HSE06 on r²SCAN geometries predicts that an O atom (bonded to 2 Ga and 1 Zn; 3.36 Å from the defect) at interstitial H (charge +1; as a hydroxyl; nearest metals Ga at 2.3 Å, Ga at 2.6 Å, In at 2.7 Å, Ga at 2.8 Å and In at 3.0 Å) in amorphous In-Ga-Zn oxide (In:Ga:Zn = 1:2:1) (remark: such values missed their lab check; a learned potential made the glass) has a ¹⁷O quadrupole coupling C_Q (eQV_zz/h) of 4.29 MHz. LAK on r²SCAN geometries predicts that an O atom (bonded to 2 In and 2 Ga; 3.74 Å from the defect) at an O vacancy with one H 2.4 Å away (charge -1; as H on metal; the missing O was bonded to 1 Ga and 2 Zn; the metals nearest to the vacant site are Zn at 1.5 Å, Ga at 1.6 Å, Zn at 1.6 Å, Zn at 3.5 Å and Ga at 3.6 Å) in a-InGaZnO₄ at a low density of 5.24 g/cm³ (remark: such values missed their lab check; a learned potential made the glass; metals trap two of the electrons, and in HSE06 such forms are almost never as stable as charge +1) has a ¹⁷O quadrupole coupling C_Q (eQV_zz/h) of -2.29 MHz.